DFT results

| Formula | Symmetry | Functional | Result |
|---|---|---|---|
| YMg(CN2)N | No. 160 | DFT (r2SCAN) | high-frequency dielectric constant ε∞ 4.57; lowest Γ-point optical vibrational wavenumber 119 cm⁻¹; highest optical phonon frequency for q → 0 including the nonanalytic term 2253 cm⁻¹ |
| Cu5Ga2Al3O10 | R-3m | DFT (r2SCAN) | high-frequency dielectric constant ε∞ 5.34; lowest Γ-point optical vibrational wavenumber 29 cm⁻¹; highest optical phonon frequency for q → 0 including the nonanalytic term 858 cm⁻¹; average frequency ω_avg of the polar lattice vibrations 470 cm⁻¹ |
| ordered Ba0.75Sr0.25ZrO3 | No. 137 | DFT (r2SCAN) | high-frequency dielectric constant ε∞ 4.43; lowest Γ-point optical vibrational wavenumber 51 cm⁻¹; highest optical phonon frequency for q → 0 including the nonanalytic term 795 cm⁻¹; average frequency ω_avg of the polar lattice vibrations 101 cm⁻¹; minimum eigenvalue of the static dielectric tensor 44.5 |
| CaHf(BO3)2 | No. 148 | DFT (r2SCAN) | high-frequency dielectric constant ε∞ 3.20; lowest Γ-point optical vibrational wavenumber 153 cm⁻¹; highest optical phonon frequency for q → 0 including the nonanalytic term 1401 cm⁻¹ |
| ordered Sr0.5Ca0.5TaO2N | No. 4 | hybrid DFT (HSE06) | high-frequency dielectric constant ε∞ 5.58; lowest Γ-point optical vibrational wavenumber 58 cm⁻¹; highest optical phonon frequency for q → 0 including the nonanalytic term 1006 cm⁻¹ |
| Ca2GaAlO5 | No. 46 | DFT (r2SCAN) | high-frequency dielectric constant ε∞ 3.42; lowest Γ-point optical vibrational wavenumber 140 cm⁻¹; highest optical phonon frequency for q → 0 including the nonanalytic term 770 cm⁻¹ |
| Pb2Te3 | No. 15 | DFT (r2SCAN) | high-frequency dielectric constant ε∞ 19.11 |
| MgGa(CN2)2F | No. 2 | r2SCANh | high-frequency dielectric constant ε∞ 3.17; lowest Γ-point optical vibrational wavenumber 130 cm⁻¹; highest optical phonon frequency for q → 0 including the nonanalytic term 2322 cm⁻¹ |